Formula & Space group & Case & Functional & Remark & Result \\
\hline
Li$_2$CaSiSe$_4$ & I$\bar{4}$ & - & DFT-r2SCAN & - & E$_{form}$ -1.25 eV/atom \\
SrIr$_2$As$_2$ & I4/mmm & - & SCAN & - & E$_{form}$ -0.72 eV/atom \\
Hg$_3$STe$_2$ & Cc & - & r2SCAN+D3(BJ)-ATM & - & E$_{form}$ -0.19 eV/atom \\
TiZrTaSe$_6$ & P3m1 & -0.75% biaxial strain in the (0001) plane & DFT-HSE06 & - & calculated electronic band gap 0.00 eV \\
Ba$_3$CaS$_4$ & Cmmm & - & DFT-PBEsol & - & VRH shear modulus G 27.80 GPa; polycrystalline Young's modulus (Hill) 70.14 GPa; Voigt-Reuss-Hill Poisson ratio ν$_{VRH}$ 0.261; v$_L$ (polycrystal) 4.584 km/s; speed of sound (shear waves, polycrystal) 2.606 km/s \\
AgAlSnTe$_4$ & I$\bar{4}$ & - & DFT-r2SCAN & - & average electron effective mass 0.40 m₀ \\
Pd$_6$SnPb & Fm$\bar{3}$m & - & WC & - & DOS within ~0.4 eV of E$_F$ 0.436 states/eV per atom \\
double perovskite strontium aluminum tantalate & Fm$\bar{3}$m & - & DFT (LDA) & - & calculated electronic band gap 3.66 eV \\
Si2CGe & P-4m2 & - & DFT-r2SCAN & - & DOS within ~0.2 eV of E$_F$ 0.123 states/eV per atom; isotropically averaged Drude plasma energy 2.075 eV; basal-plane Drude plasma energy ħω_p 2.208 eV; Drude plasma frequency for light polarized along c 1.779 eV; ρ × λ (directional average) 62.82 10⁻¹⁶ Ω m²; ab-plane ρ × λ 54.00 10⁻¹⁶ Ω m² \\
ZnGePAs & R3m & at 4 GPa & optB86b-vdW & - & volume per atom 20.6 Å³ per atom \\
Al$_2$AsSb & P3m1 & - & DFT-PBEsol & - & calculated electronic band gap 0.28 eV \\
Sc$_7$GaN$_8$ & Cmmm & - & DFT (LDA) & doubtful: it includes the strain energy of another functional's geometry & E$_{form}$ -2.03 eV/atom \\